Simulation summary

Q: What does TASK on r²SCAN geometries give for GaN:Ge (P6₃mc) with [Ge] = 9.2×10²⁰ cm⁻³ (2.08% of N sites) (non-SOC calculation, ordered array of neutral impurities, host at its undoped r2SCAN lattice constants) (remark: not checked against measurements; the valence band edge is ill-defined)?
A: The computed mean energy of the majority-spin in-gap impurity band above the valence band maximum is 0.72 eV, the computed lower edge of the spin-up (majority) impurity band in the bandgap relative to EV is 0.62 eV, the computed energy above Ev of the top of the majority-spin impurity band in the band gap is 0.79 eV, the occupied fraction of the impurity-derived majority-spin gap states is 100 %, the percentage germanium character of the dopant-induced in-gap band in the majority spin channel is 29 % and the degree of localisation of the majority-spin in-gap impurity band on the atoms neighbouring Ge is 22 %.

Task: estimate the TASK on r²SCAN geometries result for 4H-SiC:B (P63mc, [B] = 1.3×10²¹ cm⁻³, 2.78% of C sites) (periodic supercell, dopant charge state q = 0, k site next to 4 Si, undoped r2SCAN cell parameters, site point group 3m, SOC not included) (remark: not checked against measurements; another form is close in energy, and other methods may prefer it; its carriers are neither clearly free nor bound; the valence band edge is ill-defined).
Answer: computed mean energy of the majority-spin in-gap impurity band above the valence band maximum 0.06 eV, computed lower edge of the spin-up (majority) impurity band in the bandgap relative to EV -0.33 eV, computed energy above Ev of the top of the majority-spin impurity band in the band gap 0.29 eV, occupied fraction of the impurity-derived majority-spin gap states 85 %, percentage boron character of the dopant-induced in-gap band in the majority spin channel 17 % and degree of localisation of the majority-spin in-gap impurity band on the atoms neighbouring B 16 %